DFT results

compound & case & functional & remark & result \\
\hline
freestanding (010)-oriented Hf$_{0.5}$Zr$_{0.5}$O$_2$ thin film 6 cation layers thick, cut from the ferroelectric orthorhombic Pca2_1 phase & polar axis c, Hf and Zr in alternate planes, 2×1 cell, bare, doped with 1 Ti for Hf per 53 Å² cell, dopants in the outermost cation layer & one-shot HSE06 on r2SCAN+rVV10 orbitals and geometries & not checked against measurements & solution energy with chemical potentials set by rutile TiO$_2$ and m-HfO$_2$ -0.591 eV per Ti \\
unsupported 6-cation-layer ZrO$_2$ (001) slab cleaved from the monoclinic P21/c phase & 2x1 cell, bare film, Ti-doped at 1 Zr sites, cell area 54 Å², dopants in the central layers & r2SCAN on r2SCAN+rVV10 geometries & not checked against measurements & solution energy with chemical potentials set by rutile TiO$_2$ and m-ZrO$_2$ 0.254 eV per Ti; magnitude of the doping-induced change in the vacuum-level step 0.06 eV \\